HSE06 gives AlTaN2 (P63/mmc) a calculated smallest direct gap of 2.21 eV, a calculated energy gap including spin-orbit interaction of 1.63 eV, a calculated density of 10.49 g/cm3 and an energy relative to the most stable decomposition products of 95 meV/atom.
HSE06 gives NaV3O8 (P21/m) a calculated smallest direct gap of 3.60 eV.
r2SCANh gives AgAc<sub>2</sub>LiO<sub>4</sub> (P4/mmm) a calculated smallest direct gap of 3.25 eV, a calculated energy gap including spin-orbit interaction of 1.97 eV, a calculated density of 8.17 g/cm3 and an energy relative to the most stable decomposition products of 84 meV/atom.
HSE06 gives Sc<sub>2</sub>BaS<sub>4</sub> (Pnma) a calculated smallest direct gap of 2.26 eV and a calculated energy gap including spin-orbit interaction of 2.24 eV.
HSE06 predicts that Nb<sub>3</sub>ScBa<sub>3</sub>O<sub>12</sub> (R-3m) has a calculated smallest direct gap of 3.64 eV, a calculated density of 5.77 g/cm3 and an energy relative to the most stable decomposition products of 47 meV/atom.
HSE06 predicts that SrLaAlGeO6 (R3) has a calculated smallest direct gap of 5.24 eV and a calculated energy gap including spin-orbit interaction of 5.23 eV.
HSE06 predicts that cubic ScF<sub>3</sub> has a calculated smallest direct gap of 9.29 eV, a calculated density of 2.58 g/cm3 and an energy relative to the most stable decomposition products of -4185 meV/atom. In the lab, it shows a density of 2.53 g/cm³ (293 K).
HSE06 predicts that BC<sub>18</sub>O<sub>2</sub>F<sub>15</sub> (P-1) has a calculated smallest direct gap of 4.83 eV.